Computed values

Calculations on tetragonal BaIrMg₂Zn [P4/mmm] with DFT (r2SCAN) yield an electrons per atom (filled shells, Ba 5p) of 6.0, a band centre from the Fermi level (filled shells, Ba 5p) of -14.31 eV, an electrons per atom (filled shells, Ir 5d) of 8.8, a band centre from the Fermi level (filled shells, Ir 5d) of -2.24 eV, an electrons per atom (filled shells, Zn 3d) of 10 and a band centre from the Fermi level (filled shells, Zn 3d) of -6.73 eV.
Calculations on hexagonal CoY₈ [P6̄2m] with DFT (r2SCAN) yield a plasma frequency of 1.20 eV, a rms Fermi velocity of 1.61 ×10⁵ m/s, a resistivity times mean free path of 61.9 ×10⁻¹⁶ Ω m², a lowest plasma frequency of 0.81 eV, a highest plasma frequency of 1.73 eV and a resistivity times mean free path along best axis of 32.6 ×10⁻¹⁶ Ω m².
Calculations on orthorhombic CoNb₂Pt₅ [Amm2] with DFT (r2SCAN) yield a shear modulus of 104 GPa, a Young's modulus of 275 GPa, a Poisson ratio of 0.32, a density of 16.6 g/cm³, a hydrostatic bulk modulus of 255 GPa and a universal anisotropy index of 0.20.
Calculations on tetragonal MgNi₉Ta₂ [P4/mmm] with DFT (r2SCAN) yield a mean Bader charge (Mg) of 1.59 e, a mean Bader charge (Ta) of 1.36 e and a mean Bader charge (Ni) of -0.48 e.
With DFT (r2SCAN), we obtain for Li2NbF6 [P-31m] a bulk over shear modulus of 2.03, a longitudinal sound speed of 5.30 km/s, a transverse sound speed of 2.89 km/s, a mean sound speed of 3.23 km/s, a Debye temperature of 435 K and a minimum lattice thermal conductivity of 1.3 W/(m K).
With DFT (r2SCAN), we obtain for rhombohedral AlLaPdPt [R3m] a states at the Fermi level of 0.55 per eV per atom.
Calculations on monoclinic Ga₂NiPt₈ [C2/m] with DFT (r2SCAN) yield a quadrupole coupling size (Ga) of 23.1 MHz and a highest NQR line (Ga) of 11.9 MHz.
With DFT (r2SCAN), we obtain for Rb2Zn2F7 [Cmmm] a largest spin moment within a sphere of 0.16 μB.
With DFT (r2SCAN), we obtain for tetragonal Fe₂GaIr [P4/mmm] a mean Bader basin volume (Fe) of 10.9 Å³, a mean Bader basin volume (Ir) of 19.1 Å³ and a mean Bader basin volume (Ga) of 11.7 Å³.
With r²SCAN shifted to the HSE06 gap, we obtain for orthorhombic CsH₄K₂Li [Cmcm] a refractive index at 589 nm (along a) of 1.68, a refractive index at 589 nm (along b) of 1.69 and a refractive index at 589 nm (along c) of 1.67.
Calculations on monoclinic O₅SiTiZn [Cc] with DFT (r2SCAN) yield a volume of 11.7 Å³/atom.
With r²SCAN+U, we obtain for orthorhombic GdLiMnO₃ [Cmcm] an effective density of valence states at 300 K of 9.5e+19 per cm³, a distance to the next valence band of its spin of 0.08 eV and a distance to the valence top of the other spin of 0.49 eV.
Calculations on hexagonal Ba₃CaO₉TiW [P6₃mc] with DFT (r2SCAN) yield an electron mass (in the ab plane) of 1.9 m_e and an electron mass (along c) of 3.1 m_e.
With r²SCAN+rVV10, we obtain for monoclinic As₃Cd₂Eu₂ [C2/m] a log moment slope with log volume of 0.01 and a hydrostatic bulk modulus of 54.5 GPa.
With DFT (r2SCAN), we obtain for orthorhombic CoLaN₃ [Cmmm] an electrons per atom (filled shells, La 5d) of 1.5, a band centre from the Fermi level (filled shells, La 5d) of -2.95 eV, an electrons per atom (filled shells, La 4f) of 0.2, a band centre from the Fermi level (filled shells, La 4f) of -2.02 eV, an electrons per atom (filled shells, Co 3d) of 7.5 and a band centre from the Fermi level (filled shells, Co 3d) of -1.92 eV.
Calculations on monoclinic K₃PmPr₂Se₆ [C2/m] with r²SCAN+rVV10 yield an electron density of states mass of 1.3 m_e, an effective density of conduction states at 300 K of 3.8e+19 per cm³, a distance to the next conduction band of 0.36 eV, a hole mass of 0.75 m_e, a hole density of states mass of 1.4 m_e and an effective density of valence states at 300 K of 4.2e+19 per cm³.